Computed values

Task: estimate the DFT (PBE) result for F(O) (next to 2 Si and 1 Ti) in titanium orthosilicate (space group Cmmm) (6.25% F substitution).
Answer: unit-cell parameter a 6.236 Å, unit-cell parameter b 6.427 Å, lattice constant c 2.813 Å, doped-site bond distance d_avg, averaged over the 3 nearest neighbours 2.080 Å and per-atom volume change ΔV/V0 0.886 %

Task: estimate the r2SCAN+D3(BJ) result for BiSbS3 (space group Cm).
Answer: unit-cell parameter a 14.44 Å, unit-cell parameter b 3.848 Å, lattice constant c 9.263 Å, mass per unit volume 5.532 g/cm3, mean nearest-neighbour distance 2.538 Å and cell angle beta (conventional cell) 95.27 deg

Task: estimate the rev-vdW-DF2 result for Zn substituting for Ga in Ge2SbGaTe5 (space group P3m1) (1 in 4).
Answer: unit-cell parameter a 4.190 Å, lattice constant c 16.74 Å, doped-site bond distance d_avg, averaged over the 6 nearest neighbours 2.963 Å and per-atom volume change ΔV/V0 -0.010 %

Q: What does DFT (PBE) give for Ni3InBi (space group P-6m2)?
A: The unit-cell parameter a is 4.321 Å and the lattice constant c is 5.208 Å.

Task: estimate the DFT (PBE) result for HfWN2 (space group P-6m2).
Answer: unit-cell parameter a 2.966 Å and lattice constant c 5.752 Å

Task: estimate the DFT (PBE) result for zinc metasilicate (space group R32).
Answer: unit-cell parameter a 4.970 Å, lattice constant c 12.90 Å, mass per unit volume 5.109 g/cm3, mean nearest-neighbour distance 1.853 Å and average distance from Si to its 6 nearest neighbors 1.832 Å
Measurements on ZnSiO3 (amorphous) find a density of 3.86 g/cm³ (glass).

Task: estimate the r2SCAN meta-GGA result for Ti3AlC (space group R-3m).
Answer: unit-cell parameter a 5.894 Å and lattice constant c 7.216 Å

Task: estimate the DFT (PBE) result for GeSi3C3Sn (space group P3m1).
Answer: unit-cell parameter a 3.396 Å and lattice constant c 11.48 Å

Q: What does DFT (PBEsol) give for ordered Sn0.1Ge0.9 (space group Cm)?
A: The unit-cell parameter a is 7.062 Å, the unit-cell parameter b is 4.078 Å and the lattice constant c is 16.84 Å.

Task: estimate the DFT (PBE) result for Te(S) in copper disulfide (space group Pa-3) (12.5% Te substitution).
Answer: unit-cell parameter a 5.954 Å, average distance from the dopant site to its nearest neighbor 2.402 Å and per-atom volume change ΔV/V0 6.968 %

Q: What does DFT (PBEsol) give for As(Te) in wurtzite magnesium telluride (site fraction 1/18)?
A: The unit-cell parameter a is 4.543 Å, the lattice constant c is 7.389 Å, the doped-site bond distance d_avg, averaged over the 4 nearest neighbours is 2.575 Å and the per-atom volume change ΔV/V0 is -1.176 %.

Task: estimate the DFT (PBE) result for As(P) (next to 4 In) in In2AlP3 (space group P3m1) (site fraction 1/12).
Answer: unit-cell parameter a 4.116 Å, lattice constant c 10.10 Å, doped-site bond distance d_avg, averaged over the 4 nearest neighbours 2.614 Å and per-atom volume change ΔV/V0 0.938 %